First-principles data

According to v2-sregTM, TiBr2I in Cmcm (remark: doubtful) has a spin polarisation of the electronic states near the Fermi level of 21.85 %.